DFT results

Cd4HgSeTe4 in I-4m2 was studied in GGA-PBEsol, where its elastic tensor component C33 equals 53.37 GPa, its elastic tensor component C44 equals 19.96 GPa, its Poisson's ratio from the Hill-averaged bulk and shear moduli equals 0.352, its polycrystalline P-wave velocity equals 3.159 km/s, its vt (polycrystal) equals 1.511 km/s and its ΘD (elastic) equals 157.8 K.

TiNiP in P63/mmc was studied in GGA-PBEsol, where its elastic tensor component C33 equals 200.8 GPa, its elastic tensor component C44 equals 88.08 GPa, its Drude ħω_p (rms average over x, y and z) equals 3.777 eV, its ωp (basal plane) equals 3.351 eV, its Drude plasma energy ħω_p along the c axis equals 4.509 eV and its orientation-averaged ρλ product equals 10.10 10⁻¹⁶ Ω m².

Within GGA-PBEsol, SrMgTiPt2 in I-4m2 is found to have an elastic tensor component C33 of 149.3 GPa, an elastic tensor component C44 of 26.70 GPa, a Drude ħω_p (rms average over x, y and z) of 2.730 eV, an ωp (basal plane) of 2.899 eV, a Drude plasma energy ħω_p along the c axis of 2.356 eV and an orientation-averaged ρλ product of 18.71 10⁻¹⁶ Ω m².

Sr2NiCuAs2 in P-6m2 was studied in HSE, where its elastic tensor component C33 equals 100.8 GPa, its elastic tensor component C44 equals 35.71 GPa, its Poisson's ratio from the Hill-averaged bulk and shear moduli equals 0.264, its polycrystalline P-wave velocity equals 4.537 km/s, its vt (polycrystal) equals 2.568 km/s and its ΘD (elastic) equals 303.2 K.